Simulation summary

DFT-PBEsol run on EuCo4P3 (space group P4/mmm) (remark: without LO-TO splitting) finished: highest zone-center phonon = 420 cm⁻¹
HISS run on LiAgIn2Se4 (space group I-4) (remark: without LO-TO splitting) finished: highest zone-center phonon = 322 cm⁻¹
PET-OMat-S (machine-learned potential) run on Zr3Pd2Si4 (space group C2/m) (remark: without LO-TO splitting) finished: highest zone-center phonon = 425 cm⁻¹
MACE-MPA-0 (machine-learned potential) run on MnRh5Co2 (space group I4/mmm) (remark: without LO-TO splitting) finished: highest zone-center phonon = 226 cm⁻¹
MACE-MPA-0 (machine-learned potential) run on Zr3MnPd4 (space group P4/mmm) (remark: without LO-TO splitting) finished: highest zone-center phonon = 185 cm⁻¹
PET-OMat-S (machine-learned potential) run on Na3PuO4 (space group Fmmm), +2.4% biaxial strain in the (001) plane (remark: without LO-TO splitting) finished: highest zone-center phonon = 590 cm⁻¹
SevenNet-l3i5 (machine-learned potential) run on RbTmSe2 (space group R-3m) (remark: without LO-TO splitting) finished: highest zone-center phonon = 163 cm⁻¹
DFT-HSE06 run on ordered MnAl0.5In0.5 (space group P4/mmm) (remark: without LO-TO splitting) finished: highest zone-center phonon = 230 cm⁻¹
MACE-MPA-0 (machine-learned potential) run on Mn6ZnSiN2 (space group P4/mmm) (remark: without LO-TO splitting) finished: highest zone-center phonon = 578 cm⁻¹
r²SCAN+D3(BJ) run on C5H5BrNO4Re (space group P-1), external pressure of 2 GPa (remark: without LO-TO splitting) finished: highest zone-center phonon = 3371 cm⁻¹
SevenNet-l3i5 (machine-learned potential) run on BiAuF6 (space group Fm-3m) (remark: without LO-TO splitting) finished: highest zone-center phonon = 380 cm⁻¹
DFT-r2SCAN run on MgAuSb (space group F-43m), -1% isotropic strain within the (001) plane (remark: without LO-TO splitting) finished: highest zone-center phonon = 200 cm⁻¹